rVV10 predicts that a (001)-oriented film of Ta$_{4}$Mo (film thickness ~8 Å, {100}-oriented with respect to the parent cubic axes, Zr in place of the outermost Ta) has a work function Φ of 3.97 eV.

HISS predicts that a (100)-oriented film of ZrNb$_{2}$C$_{2}$ (around 10 Å in thickness, indices relative to the ordered structure's axes, outermost C exchanged for Ge) has a work function Φ of 4.62 eV.

hybrid DFT (HSE06) predicts that the (110) surface plane of Mg$_{4}$La$_{2}$AuAg (Amm2, orthorhombic) (9.9-Å-thick slab) has a work function Φ of 3.41 eV.

BLYP gives the (110) surface plane of Ti$_{3}$RhZn$_{2}$ (P4mm, tetragonal) (4.4-Å-thick slab) a work function Φ of 3.23 eV.

DFT (r2SCAN) gives the (10$\bar{1}$0) surface plane of La$_{3}$FeAl$_{3}$Si$_{2}$ (P$\bar{6}$2m, hexagonal) (12.2-Å-thick slab) a work function Φ of 2.84 eV.

BEEF-vdW gives the (0001) surface of Mg4PdZn2 (R-3m) (21.6 Å film) a work function Φ of 3.58 eV.

DFT (PBEsol) gives a (001)-oriented film of Ge$_{3}$Te$_{4}$ (~12 Å thick) a work function Φ of 4.79 eV.

DFT (r2SCAN) gives the (101) surface of PdFeOTe (P4/nmm) (3.5 Å film) (remark: doubtful: the cells may differ in a second way, such as a distortion that only some of them made, so their differences needn't come from the stated change) a work function Φ of 5.06 eV.

HSE12s gives the (110) surface of Zr5Ru4Ni (P4/mmm) (9.1 Å film) a work function Φ of 4.19 eV.

r2SCAN+rVV10 predicts that the (100) surface plane of MoCr$_{4}$ (I4/m, tetragonal) (6.5-Å-thick slab) has a work function Φ of 4.55 eV.

DFT (r2SCAN) predicts that a (001)-oriented film of FeNi$_{2}$ (~9 Å thick) has a work function Φ of 4.74 eV.

DFT (r2SCAN) gives the (010) surface plane of Ti$_{5}$CrN$_{6}$ (C2/m, monoclinic) (4.4-Å-thick slab) (remark: not the ground state; doubtful) a work function Φ of 3.54 eV.

DFT (PBEsol) predicts that the (001) surface plane of Co$_{5}$Ga$_{6}$ (Immm, orthorhombic) (6.0-Å-thick slab) has a work function Φ of 4.81 eV.

hybrid DFT (HSE06) predicts that a (001) film of Pb8Te (about 10 Å thick, with Sn for the outermost Pb) (remark: doubtful: this k-mesh is coarse for a metal) has a work function Φ of 4.20 eV.

DFT (r2SCAN) gives a neutral Nb vacancy in a sheet of TaNbAgS4 (28-atom cell) (remark: doubtful) a work function Φ of 6.19 eV.

r2SCAN+D3(BJ) gives the (100) surface plane of CaY$_{2}$O$_{2}$ (I4/mmm, tetragonal) (9.7-Å-thick slab) a work function Φ of 2.52 eV.